Relaxed structures from a DFT study of the As vacancy at the perfect screw dislocation in GaAs (F-43m)

They can include metastable forms and reference structures, such as a clean host or a free molecule. Learned potentials proposed many of the starting structures, and made any amorphous part.

The defect in the dipole's cell (As287Ga288, charge -1), relaxed in r2SCAN:
575
Lattice="21.2493 -19.6576 2.0034 20.655 19.6576 -2.0062 0 0 16.0337" pbc="T T T"
Ga 30.108 10.226 -0.985
As 27.789 9.428 -0.769
Ga 13.836 6.905 -0.676
As 13.836 9.36 -0.746
As 25.482 6.17 -0.583
Ga 16.149 10.194 -0.595
Ga 23.126 10.256 -0.577
As 16.141 12.649 -0.557
Ga 25.429 13.548 -0.602
As 18.512 6.129 -0.506
Ga 20.826 6.966 -0.495
As 20.81 9.422 -0.533
As 23.111 12.714 -0.511
Ga 18.451 13.484 -0.471
Ga 18.545 3.676 -0.363
As 18.423 15.938 -0.321
Ga 20.724 16.786 -0.294
Ga 40.699 0.403 0.029
Ga 33.57 0.473 -0.044
As 20.646 19.236 -0.03
Ga 5.781 0.483 0.112
As 25.697 -3.65 0.389
Ga 14.117 -2.95 0.381
Ga 27.978 -2.71 0.432
As 5.686 2.923 0.384
Ga 36.004 3.67 0.438
As 33.701 2.878 0.608
Ga 8.001 3.7 0.62
As 11.848 -3.88 0.691
As 8.008 6.166 0.733
As 30.393 -6.922 0.836
Ga 11.806 -6.296 0.768
Ga 31.289 6.921 0.866
Ga 29.022 3.553 1.037
As 10.332 9.412 0.982
As 31.285 9.388 0.966
As 9.456 -6.974 1.112
As 28.991 6.059 1.127
Ga 10.328 6.951 1.062
Ga 32.692 -6.072 1.195
As 32.644 -3.581 1.249
Ga 12.66 10.198 1.209
As 12.727 2.791 1.33
Ga 26.623 10.26 1.268
As 15.015 6.101 1.374
Ga 24.312 6.984 1.426
As 17.32 9.387 1.425
As 24.299 9.444 1.408
As 26.616 12.726 1.353
Ga 14.963 13.475 1.43
Ga 7.034 -2.77 1.525
As 26.683 2.868 1.528
Ga 15.031 3.643 1.52
As 21.995 6.154 1.515
Ga 17.332 6.931 1.474
Ga 19.634 10.222 1.472
As 19.618 12.677 1.526
Ga 21.929 13.514 1.518
As 4.735 -3.647 1.582
Ga 34.974 -2.871 1.592
Ga 22.023 3.698 1.648
As 10.709 -0.565 1.66
As 19.716 2.854 1.677
As 21.89 15.967 1.68
Ga 26.735 0.404 1.768
As 34.842 -0.413 1.909
Ga 12.944 0.375 1.918
As 17.505 -0.446 2.023
As 24.428 -0.401 1.978
Ga 2.271 0.437 2.004
Ga 19.803 0.406 1.965
Ga 37.182 0.391 2.02
As 6.953 -0.333 2.095
As 20 -16.803 2.292
Ga 22.304 -15.953 2.307
As 22.197 -3.685 2.293
Ga 17.565 -2.899 2.274
Ga 24.502 -2.84 2.324
As 22.282 -13.498 2.443
As 19.922 -6.976 2.442
Ga 22.233 -6.137 2.446
As 15.263 -3.748 2.402
As 37.175 2.836 2.388
Ga 4.53 3.731 2.406
Ga 17.639 -12.715 2.49
Ga 24.593 -12.66 2.516
As 17.626 -10.262 2.541
As 24.59 -10.201 2.546
Ga 19.937 -9.43 2.491
Ga 15.272 -6.203 2.536
As 15.33 -13.535 2.588
As 26.906 -6.901 2.608
As 29.241 -3.616 2.61
Ga 10.605 -2.912 2.61
Ga 26.903 -9.355 2.679
As 9.175 3.015 2.722
Ga 32.535 3.656 2.716
Ga 12.958 -9.485 2.75
As 12.961 -7.031 2.768
Ga 29.236 -6.083 2.79
As 32.471 6.115 2.827
Ga 30.11 10.231 3.017
Ga 9.071 0.61 3.068
As 11.522 6.115 3.136
As 33.904 -7.007 3.191
Ga 8.285 -6.105 3.179
As 30.152 2.984 3.15
Ga 11.524 3.648 3.23
Ga 27.817 6.921 3.176
As 27.798 9.4 3.22
Ga 13.84 6.93 3.336
As 13.825 9.392 3.268
As 8.308 -3.633 3.358
Ga 31.543 -2.967 3.361
As 25.484 6.161 3.416
Ga 16.146 10.203 3.411
Ga 23.122 10.248 3.428
As 16.132 12.66 3.448
Ga 25.423 13.54 3.397
Ga 25.508 3.706 3.529
As 18.504 6.119 3.501
Ga 20.819 6.957 3.51
As 20.805 9.414 3.473
As 23.108 12.705 3.494
Ga 18.445 13.491 3.538
As 36.195 -3.724 3.563
Ga 3.536 -2.837 3.646
As 16.219 2.819 3.585
Ga 18.533 3.662 3.645
Ga 38.502 -2.893 3.701
As 23.195 2.882 3.669
As 18.412 15.946 3.69
Ga 20.715 16.791 3.72
Ga 29.858 0.719 3.826
Ga 23.261 0.435 3.939
As 3.38 -0.397 3.99
As 20.974 -0.421 3.986
As 27.763 -0.407 3.971
As 38.441 -0.44 3.953
Ga 16.265 0.379 3.966
Ga 40.737 0.405 4.006
As 20.63 19.241 3.997
As 13.936 -0.477 4.068
Ga 5.647 0.439 4.075
Ga 33.923 0.407 4.082
As 23.477 -16.771 4.287
Ga 18.829 -15.99 4.332
As 18.73 -3.721 4.293
Ga 21.031 -2.87 4.263
Ga 18.756 -6.175 4.439
As 25.686 -3.647 4.403
Ga 14.071 -2.923 4.387
As 5.707 2.908 4.394
As 18.804 -13.533 4.472
As 25.76 -13.473 4.527
Ga 21.115 -12.693 4.458
As 21.103 -10.236 4.498
Ga 23.418 -9.399 4.535
As 16.447 -7.014 4.527
As 23.404 -6.942 4.477
Ga 28.017 -2.848 4.516
As 31.727 -0.631 4.475
Ga 35.999 3.646 4.455
Ga 14.146 -12.753 4.638
Ga 16.454 -9.469 4.562
Ga 25.72 -6.104 4.569
As 33.688 2.81 4.646
Ga 28.073 -12.651 4.699
As 14.141 -10.302 4.709
As 28.073 -10.2 4.707
As 11.738 -3.663 4.676
Ga 7.995 3.835 4.68
Ga 11.752 -6.15 4.767
As 7.986 6.257 4.758
Ga 30.4 -9.419 4.938
As 30.407 -6.968 4.857
Ga 31.293 6.942 4.892
As 10.336 9.416 4.998
As 31.284 9.402 4.974
As 9.445 -6.958 5.125
Ga 10.332 6.96 5.071
Ga 32.761 -6.3 5.207
As 28.967 6.16 5.19
As 32.797 -3.884 5.301
Ga 28.938 3.708 5.29
Ga 12.662 10.191 5.259
Ga 26.615 10.254 5.256
As 12.723 2.741 5.37
As 15.011 6.086 5.382
Ga 24.311 6.978 5.433
As 17.317 9.385 5.431
As 24.296 9.436 5.411
As 26.602 12.715 5.353
Ga 7.052 -2.812 5.499
Ga 15.031 3.619 5.539
As 21.994 6.152 5.52
Ga 17.329 6.925 5.483
Ga 19.634 10.22 5.479
As 19.619 12.678 5.532
Ga 14.973 13.453 5.459
Ga 21.933 13.517 5.524
As 4.739 -3.662 5.582
Ga 35.069 -2.948 5.603
As 26.63 2.906 5.572
Ga 9.035 0.556 5.675
As 19.716 2.854 5.681
Ga 22.024 3.698 5.657
As 21.897 15.974 5.685
Ga 19.79 0.405 5.94
Ga 26.633 0.47 5.941
As 17.503 -0.453 5.969
As 35.135 -0.497 5.962
As 6.826 -0.39 6.027
As 24.363 -0.397 6.005
Ga 37.38 0.381 6.032
Ga 12.854 0.335 6.133
Ga 2.27 0.436 6.051
As 20.009 -16.804 6.298
Ga 22.31 -15.959 6.312
As 22.193 -3.686 6.306
Ga 17.554 -2.902 6.268
Ga 24.499 -2.84 6.35
As 15.255 -3.754 6.383
As 37.198 2.817 6.391
Ga 4.529 3.729 6.389
As 22.287 -13.503 6.451
Ga 17.632 -12.727 6.501
Ga 24.596 -12.663 6.527
Ga 19.933 -9.435 6.503
As 19.918 -6.98 6.455
Ga 15.27 -6.208 6.532
Ga 22.23 -6.14 6.459
As 15.318 -13.556 6.609
As 17.62 -10.271 6.554
As 24.585 -10.209 6.555
As 26.893 -6.934 6.614
As 29.225 -3.68 6.637
Ga 12.956 -9.477 6.728
Ga 26.904 -9.389 6.684
As 12.953 -7.023 6.716
As 9.169 2.871 6.654
Ga 29.219 -6.135 6.798
Ga 10.604 -3.014 6.823
Ga 32.435 3.639 6.769
As 32.461 6.106 6.84
As 31.672 -0.64 7.005
Ga 30.107 10.234 7.033
As 10.697 -0.588 7.082
As 11.507 6.107 7.141
Ga 8.264 -6.115 7.196
Ga 31.57 -3.067 7.216
As 30.119 2.849 7.246
Ga 11.48 3.645 7.206
Ga 27.773 7.012 7.215
As 27.778 9.458 7.234
As 33.905 -7.017 7.284
Ga 13.837 6.903 7.347
As 13.834 9.359 7.286
As 8.266 -3.656 7.396
As 25.467 6.177 7.437
Ga 16.15 10.189 7.426
Ga 23.129 10.251 7.437
Ga 25.43 13.542 7.408
As 18.516 6.128 7.511
Ga 20.831 6.962 7.523
As 20.812 9.419 7.482
As 16.139 12.644 7.47
As 23.112 12.71 7.503
As 36.203 -3.754 7.62
Ga 3.549 -2.83 7.65
As 16.248 2.825 7.604
Ga 25.483 3.723 7.595
Ga 18.449 13.482 7.551
Ga 38.502 -2.904 7.729
As 23.175 2.886 7.69
Ga 18.551 3.675 7.658
As 18.416 15.935 7.71
Ga 20.719 16.784 7.729
Ga 33.829 0.324 7.906
As 38.448 -0.457 8.032
As 3.474 -0.386 8.009
As 20.912 -0.419 8.002
As 27.752 -0.405 7.971
Ga 16.437 0.388 7.975
Ga 23.199 0.438 7.97
Ga 40.727 0.401 8.048
As 20.641 19.233 8.003
As 14.192 -0.496 8.058
Ga 5.779 0.481 8.131
As 23.474 -16.769 8.301
Ga 18.84 -15.986 8.339
As 18.71 -3.717 8.298
Ga 21.012 -2.869 8.269
Ga 29.957 0.556 8.292
Ga 18.743 -6.173 8.447
As 25.68 -3.663 8.41
Ga 14.118 -2.948 8.398
As 5.685 2.922 8.403
Ga 35.979 3.611 8.446
As 18.808 -13.533 8.48
As 25.763 -13.473 8.54
Ga 21.117 -12.695 8.463
As 21.103 -10.241 8.505
Ga 23.416 -9.402 8.545
As 16.432 -7.01 8.536
As 23.401 -6.949 8.486
Ga 27.992 -2.822 8.516
Ga 16.442 -9.468 8.572
Ga 25.716 -6.115 8.577
As 33.672 2.738 8.611
Ga 8.001 3.697 8.638
Ga 14.131 -12.744 8.651
Ga 28.07 -12.631 8.745
As 14.12 -10.28 8.716
As 28.073 -10.183 8.735
As 11.849 -3.877 8.708
Ga 11.806 -6.293 8.786
As 8.008 6.163 8.752
As 30.4 -6.953 8.871
Ga 31.292 6.955 8.908
Ga 30.407 -9.412 8.955
As 10.332 9.404 9.007
As 31.291 9.415 8.987
As 9.456 -6.968 9.127
Ga 10.329 6.945 9.083
Ga 32.707 -6.148 9.241
Ga 28.955 3.824 9.237
As 28.946 6.247 9.188
Ga 12.656 10.2 9.246
As 12.729 2.791 9.349
Ga 26.618 10.27 9.291
As 32.683 -3.674 9.357
As 15.018 6.101 9.395
As 17.322 9.386 9.446
As 24.299 9.447 9.428
As 26.615 12.734 9.368
Ga 7.033 -2.77 9.54
Ga 15.034 3.642 9.54
As 21.998 6.154 9.539
Ga 17.336 6.93 9.493
Ga 24.312 6.989 9.46
Ga 19.637 10.22 9.49
As 19.618 12.675 9.546
Ga 14.961 13.467 9.462
Ga 21.93 13.512 9.535
As 4.734 -3.651 9.595
Ga 35.016 -2.925 9.619
As 26.671 2.898 9.577
As 10.712 -0.563 9.676
As 19.721 2.855 9.703
Ga 22.03 3.697 9.691
As 21.888 15.965 9.7
Ga 12.947 0.376 9.936
Ga 26.611 0.429 9.946
As 34.895 -0.486 9.962
As 24.338 -0.397 10.01
Ga 2.267 0.434 10.029
Ga 19.806 0.408 10.01
Ga 37.209 0.371 10.038
As 17.509 -0.445 10.051
As 6.951 -0.334 10.113
As 20.008 -16.805 10.31
Ga 22.309 -15.953 10.325
As 22.18 -3.691 10.305
Ga 17.567 -2.897 10.295
Ga 24.48 -2.838 10.348
As 15.265 -3.745 10.42
As 37.169 2.816 10.401
Ga 4.529 3.731 10.424
As 22.283 -13.498 10.461
Ga 17.623 -12.741 10.507
Ga 24.593 -12.66 10.535
Ga 19.927 -9.442 10.508
As 19.913 -6.986 10.458
Ga 22.222 -6.143 10.463
As 15.309 -13.58 10.604
As 17.615 -10.282 10.557
As 24.589 -10.202 10.565
As 26.903 -6.903 10.625
Ga 15.275 -6.199 10.555
As 29.253 -3.614 10.63
Ga 10.607 -2.909 10.627
Ga 26.902 -9.356 10.699
As 9.175 3.015 10.74
Ga 32.485 3.637 10.746
Ga 12.964 -9.471 10.771
As 12.965 -7.021 10.786
Ga 29.232 -6.08 10.807
Ga 30.048 0.612 10.823
As 32.483 6.107 10.837
Ga 30.112 10.251 11.042
Ga 9.071 0.61 11.084
Ga 8.285 -6.099 11.196
As 30.138 3.017 11.175
Ga 11.524 3.648 11.248
As 11.522 6.115 11.156
As 33.895 -7.004 11.257
Ga 27.795 6.994 11.262
As 13.826 9.393 11.294
As 27.789 9.453 11.264
As 8.31 -3.628 11.374
Ga 31.54 -2.827 11.393
Ga 13.84 6.931 11.357
Ga 16.147 10.204 11.433
Ga 25.426 13.538 11.419
As 18.507 6.118 11.521
As 25.482 6.172 11.453
Ga 20.822 6.958 11.534
As 20.808 9.414 11.492
Ga 23.124 10.25 11.45
As 16.131 12.659 11.477
As 23.11 12.706 11.512
As 36.177 -3.741 11.624
As 16.221 2.818 11.605
Ga 25.529 3.711 11.594
Ga 18.443 13.491 11.559
Ga 38.481 -2.898 11.733
Ga 3.536 -2.842 11.664
As 23.213 2.884 11.71
Ga 18.535 3.662 11.669
As 18.405 15.946 11.715
Ga 20.709 16.79 11.739
As 27.935 -0.312 11.905
As 3.379 -0.4 12.011
As 20.995 -0.414 12.034
As 38.407 -0.449 12.005
Ga 16.268 0.379 11.991
Ga 23.293 0.436 12.028
Ga 40.708 0.398 12.038
As 20.619 19.24 12.02
As 13.938 -0.475 12.088
Ga 33.83 0.349 12.095
Ga 5.646 0.439 12.094
As 23.476 -16.773 12.307
Ga 18.821 -15.998 12.344
As 18.736 -3.718 12.312
Ga 21.037 -2.865 12.287
As 31.58 -0.503 12.296
As 25.67 -3.636 12.403
Ga 14.075 -2.919 12.406
As 5.707 2.908 12.412
As 18.799 -13.54 12.489
As 25.759 -13.473 12.545
Ga 21.109 -12.697 12.474
As 21.099 -10.239 12.514
As 16.45 -7.013 12.544
As 23.401 -6.941 12.491
Ga 18.759 -6.172 12.458
Ga 27.969 -2.757 12.461
Ga 35.982 3.637 12.466
Ga 16.455 -9.468 12.579
Ga 23.413 -9.398 12.551
Ga 25.713 -6.092 12.58
As 33.693 2.788 12.644
Ga 14.146 -12.754 12.653
Ga 28.073 -12.649 12.716
As 14.146 -10.302 12.723
As 28.073 -10.198 12.724
As 11.74 -3.655 12.693
Ga 7.995 3.838 12.697
Ga 11.755 -6.141 12.785
As 7.986 6.26 12.774
As 30.399 -6.954 12.872
Ga 31.294 6.952 12.903
Ga 30.398 -9.406 12.953
As 10.333 9.428 13.013
As 31.291 9.411 12.986
As 9.448 -6.942 13.144
Ga 10.331 6.97 13.088
Ga 32.726 -6.201 13.243
As 28.987 6.145 13.211
Ga 29.048 3.674 13.321
Ga 12.654 10.218 13.272
Ga 26.614 10.265 13.303
As 32.702 -3.779 13.373
As 12.721 2.741 13.387
As 15.012 6.083 13.398
As 17.32 9.384 13.448
As 24.296 9.443 13.437
As 26.602 12.723 13.385
Ga 7.054 -2.811 13.516
As 21.995 6.155 13.544
Ga 17.328 6.925 13.5
Ga 24.31 6.985 13.462
Ga 19.635 10.221 13.496
As 19.622 12.679 13.548
Ga 14.961 13.476 13.478
Ga 21.936 13.518 13.541
As 4.742 -3.664 13.599
Ga 34.996 -2.92 13.639
As 26.714 2.894 13.597
Ga 15.029 3.618 13.555
Ga 9.035 0.557 13.691
As 19.719 2.855 13.703
Ga 22.028 3.699 13.683
As 21.902 15.974 13.699
As 17.509 -0.452 13.993
As 34.996 -0.488 14.049
As 6.827 -0.39 14.043
As 24.543 -0.363 14.039
Ga 19.798 0.405 13.973
Ga 26.922 0.446 14.024
Ga 2.263 0.435 14.07
Ga 37.263 0.364 14.07
Ga 12.849 0.335 14.151
As 19.995 -16.809 14.316
Ga 22.298 -15.965 14.329
As 22.213 -3.672 14.322
Ga 17.561 -2.9 14.288
As 15.26 -3.751 14.4
Ga 24.519 -2.807 14.367
As 37.176 2.818 14.412
Ga 4.526 3.73 14.406
As 22.28 -13.509 14.467
Ga 17.629 -12.727 14.518
Ga 24.589 -12.667 14.543
Ga 19.935 -9.43 14.52
As 19.927 -6.973 14.472
Ga 15.275 -6.204 14.548
Ga 22.239 -6.128 14.475
As 15.32 -13.561 14.621
As 17.623 -10.269 14.571
As 24.577 -10.215 14.571
As 26.876 -6.942 14.621
As 29.133 -3.676 14.585
Ga 12.961 -9.471 14.742
Ga 26.893 -9.391 14.698
As 12.958 -7.017 14.731
As 9.169 2.873 14.67
Ga 32.422 3.649 14.743
Ga 29.187 -6.109 14.792
Ga 10.604 -3.013 14.841
As 32.475 6.114 14.838
Ga 31.42 -0.259 14.927
As 10.693 -0.587 15.1
As 30.258 2.525 15.091
Ga 8.265 -6.111 15.219
Ga 31.355 -2.73 15.175
Ga 11.478 3.648 15.221
As 11.506 6.111 15.156
Ga 27.807 6.969 15.238
As 33.892 -6.984 15.291
As 8.267 -3.653 15.415
As 36.178 -3.732 15.638
As 16.243 2.824 15.619
Ga 25.509 3.711 15.571
Ga 38.479 -2.898 15.748
Ga 3.552 -2.83 15.665
As 23.196 2.881 15.702
As 3.478 -0.385 16.022
As 20.963 -0.412 16.015
As 38.411 -0.449 16.045
Ga 16.429 0.387 15.988
Ga 23.276 0.427 15.964
As 14.186 -0.498 16.074
As 28.246 -0.304 16.053
As 23.469 -16.77 16.317
As 18.724 -3.711 16.317
Ga 21.029 -2.861 16.285
Ga 18.819 -15.993 16.356
As 18.805 -13.535 16.497
Ga 21.113 -12.695 16.479
As 21.105 -10.238 16.522
As 23.409 -6.942 16.503
Ga 18.751 -6.166 16.464
As 25.763 -13.471 16.556
Ga 16.446 -9.46 16.587
Ga 23.417 -9.397 16.56
As 16.438 -7.004 16.552
Ga 25.726 -6.101 16.587
Ga 14.137 -12.736 16.66
As 14.126 -10.273 16.729
As 28.074 -10.175 16.748
Ga 28.07 -12.624 16.76
Ga 30.405 -9.385 16.965
